DFT (r2SCAN) predicts that Ti3AuN (space group P63/mmc) has a formation energy of -1.04 eV/atom.